CdPb₃S₂Se₂ (space group Pmm2) was studied in PET-OMAD-S (machine-learned potential), where its bulk modulus equals 55 GPa.

Zr₂TaC₂ (zirconium tantalum carbide) (space group C2/c) was studied in PBEsol, where its bulk modulus equals 192 GPa.